Calculations on AgCuPt8 in P4/m, no. 83 with HSE yield an energy of formation of -0.05 eV per atom.
Calculations on MoWSSe3 in P2_1/m, no. 11 with rVV10 yield a computed widest gap near the Fermi level of 0.804 eV and a computed gap between filled and empty levels of 0.804 eV.
Calculations on Al8Rh2Fe in Immm, no. 71 with r²SCAN (remark: not the ground state) yield a volume of 14.6 Å³ per atom.
With HSE, we obtain for a neutral H_i center in GaPt4Ca2Si3 in P-4m2, no. 115 (40-atom cell, chemical potentials of the pure elements) (remark: doubtful: it includes the strain energy of another functional's geometry) a defect formation energy of 0.34 eV.
With BEEF-vdW, we obtain for a Hg_Al center (site 1 of 2) in ordered Ga0.25Al0.75As in I-42m, no. 121 (substitution level 1/12) a substitution energy of 2.19 eV.
Calculations on tetragonal CrB with HISS yield a density of states within about 0.2 eV of the Fermi level of 0.377 states/eV per atom.
With r2SCAN+SOC, we obtain for a Zr_Hf center (site 2 of 2) in SnGaHf4N2 in P-6m2, no. 187 (substitution level 1/16) (remark: doubtful) a density of states within about 0.4 eV of the Fermi level of 0.343 states/eV per atom.
Calculations on VLaO4(100) surface in P4/nbm, no. 125 (film 8.6 angstroms in thickness) with HSE yield an electron affinity of 3.49 eV.
Calculations on InKI3 in R3, no. 146 with r²SCAN yield an energy of formation of -1.16 eV per atom.
With GGA-PBEsol, we obtain for the (100) surface of Pu2Ni2Sn in P4/mbm (7.0 Å film) (remark: not the ground state) a net moment of 2.12 μB per atom.
Calculations on SnInZn2Ba(100) surface in P4/nmm, no. 129 (film 9.3 angstroms in thickness) with HISS (remark: doubtful) yield a density of states within about 0.2 eV of the Fermi level of 0.316 states/eV per atom.
With HSE, we obtain for Ca2RhGeSn(010) surface in C2/m, no. 12 (film 8.8 angstroms in thickness) a density of states within about 0.2 eV of the Fermi level of 0.315 states/eV per atom.